1. amorphous InGaZnO4 generated with a cooling rate of 270 K/ps, O atom (bonded to 1 In and 2 Ga; 2.99 Å from the defect) at an O vacancy (charge 0; the missing O was bonded to 1 In, 2 Ga and 1 Zn; nearest metals In at 1.2 Å, Ga at 1.7 Å, Ga at 2.3 Å, Zn at 2.6 Å and In at 3.6 Å): r2SCAN (remark: not checked against measurements; a learned potential made the glass; with the core hole its sign may differ) initial-state ΔBE(O 1s) vs. the O mean in the defect-free film -0.36 eV, initial-state ΔBE(O 1s) vs. the same atom without the defect 0.09 eV